According to DFT (r2SCAN), tetragonal Ga₈Zn₂Cu (P4/mmm) has a lightness (L*) of 95, a CIELAB red-green coordinate a* of 0.00, a yellowness (b*) of -1 and a chroma (C*ab) of 1.

At the r²SCAN+rVV10 level, tetragonal Bi₄AlBa₄ (P4₂/nmc) shows a resistivity × MFP, worst axis of 52.5 ×10⁻¹⁶ Ω m².

At the DFT (r2SCAN) level, orthorhombic RuLuGe (Pnma) shows a modulus of rigidity (G) of 51.9 GPa, a Young's modulus of elasticity of 139 GPa, a transverse contraction ratio of 0.34, a crystal density of 10.8 g/cm^3, a bulk modulus of elasticity of 142 GPa and an AU of 0.45.

According to r²SCAN+rVV10, trigonal InHoSrBr₆ (P3̄1c) has an average electron effective mass of 1.20 m_e.